First-principles data

Mg2P2Sr [#164], (11-20) facet, 6.4 Å thick film
functional: SevenNet-l3i5 (machine-learned potential)
specific surface energy: 0.79 J m⁻²